Simulation summary

| crystal | space group | system | functional | C$_{Q}$(⁶⁹Ga) [MHz] | net spin within the atom's Voronoi cell [electrons] |
|---|---|---|---|---|---|
| wurtzite GaN | P6$_{3}$mc | $\mathrm{V_{N}}$, charge 0, spin 1/2, about Cs symmetry, nucleus: Ga with 3 N at 1.95 to 1.96 Å, with the most spin | PBEsol on HSE06 geometries | 29.6 | 0.131 |